BaYMg17 (R3m) by r²SCAN => average energy of a set of vacancies 1.10 eV
YNi5Al7 (Imm2) by r²SCAN => average energy of a set of vacancies 1.59 eV
ZrAl2Ge (I4/mmm) by r²SCAN => average energy of a set of vacancies 0.75 eV
Pd7Cu (Fm-3m) by r²SCAN => average energy of a set of vacancies 1.27 eV
ScZr2In (P4/mmm) by r²SCAN => average energy of a set of vacancies 2.04 eV
ZrNbSi (Pnma) by r²SCAN => average energy of a set of vacancies 3.31 eV
TcSb2 (Pnnm) by r²SCAN => average energy of a set of vacancies 2.09 eV
TiRh2Cu (P4/mmm) by r²SCAN => average energy of a set of vacancies 1.78 eV
Rh5Ge2Si (Pbam) by r²SCAN => average energy of a set of vacancies 0.99 eV
ZrFe4Al (F-43m) by r²SCAN => average energy of a set of vacancies 2.09 eV
BaAg5 (P6/mmm) by r²SCAN => average energy of a set of vacancies 0.65 eV
YCuSi2 (Cmcm) by r²SCAN => average energy of a set of vacancies 0.88 eV
V2Mn3Al (Cmmm) by r²SCAN => average energy of a set of vacancies 2.12 eV
ThCr2Si2-type SmCo2Si2 by PBEsol => average energy of a set of vacancies 2.34 eV
VPd3 (Pm-3m) by r²SCAN => average energy of a set of vacancies 1.39 eV
SrCu2Al9 (I41/amd) by r²SCAN => average energy of a set of vacancies 0.45 eV
Mg6Al7 (R-3m) by r²SCAN => average energy of a set of vacancies 0.76 eV
BaMg9In3 (C2/m) by r²SCAN => average energy of a set of vacancies 0.71 eV
VMo5 (Cmmm) by r²SCAN => average energy of a set of vacancies 3.58 eV
Ti2CuSi2 (C2/m) by r²SCAN => average energy of a set of vacancies 1.62 eV
B2 ScMg (Pm-3m) by r²SCAN => average energy of a set of vacancies 1.65 eV
Pr2NdSi2 (P4/mbm) by r²SCAN => average energy of a set of vacancies 1.70 eV
Heusler Rh2CuSn by r2SCAN+rVV10 => average energy of a set of vacancies 1.28 eV
La3Si2 (P4/mbm) by r²SCAN => average energy of a set of vacancies 1.02 eV